DFT results

| Formula | Space group | System | Theory | Remark | Result |
|---|---|---|---|---|---|
| Ba2LaRuO6 | P-1 | +0.5% biaxial strain parallel to (100) | HSE | not the ground state | length of lattice vector a 5.996 Å; lattice parameter b 6.038 Å; unit-cell parameter c 6.070 Å; mass density 6.503 g/cm3; average distance from each atom to its closest neighbor 2.154 Å; min. Ba–1NN distance 2.766 Å |
| PdSe2Br2Cl4 | P-1 | at 4 GPa | r2SCAN+D3(BJ) | - | lowest optical-branch frequency at the BZ center (negative for an imaginary mode) 54.56 cm⁻¹ |
| Ta4Au | Fmmm | - | PET-OMAD-S (machine-learned potential) | - | lowest optical-branch frequency at the BZ center (negative for an imaginary mode) 36.12 cm⁻¹ |
| ordered Hg0.25Mg0.75Se | P-43m | - | DFT-LDA | doubtful | direction-averaged optical dielectric constant 6.280; orientationally averaged refractive index in the long-wavelength limit 2.506 |